Calculated properties

| compound | system | functional | remark | result |
|---|---|---|---|---|
| the gas-phase dissociative electron attachment e⁻ + MoCp2(NH2) → MoCp2 + NH2⁻ | - | PBE0-D3(BJ)//ωB97X-D3(BJ) | not checked against measurements | 0 K thermochemical limit for the reaction 1.71 eV |
| Cl2 adsorbed on the clean Ru(0001) surface | coverage 0.99 per nm², reacted: split into 2 × Cl (on Ru), 1 Cl-Cl bond opened | r2SCAN+rVV10 | this method missed its lab check | reactive adsorption energy relative to the gas-phase molecule (negative = exothermic) -5.68 eV |
| 4H-SiC(0001), with one OH on each top Si atom | I atom (bonded to Hf; one of 4 alike) of intact adsorbed HfI4, coverage 1.02 per nm² | HSE06 ΔSCF on r2SCAN+rVV10 geometries | not checked against measurements; an idealized termination | I 3d5/2 XPS chemical shift referenced to the I atom bonded to Hf in the free HfI4 molecule -3.14 eV |
| bare Mo(110) | reaction Hf(NMe2)4 → C8H23HfN4* + H* (by C-H scission; Hf(NMe2)4 = tetrakis(dimethylamido)hafnium) at a full inhibitor layer of butylphosphonic acid (bound by BuPO3H2 → PC4H10O3* + ½ H2; 5.9 per nm²), 1.54 nm² cell | r2SCAN+rVV10 | not checked against measurements; a surface atom is drawn up, over an unknown barrier; from a constrained structure, not a true saddle; its electronic state is in doubt; the inhibitors move aside, over an unknown barrier | transition-state energy relative to the separated reactants 9.19 eV; activation energy from the adsorbed state 9.74 eV; shift of the transition-state energy by the inhibitor, inhibited less uninhibited surface, each at its best site 12.43 eV |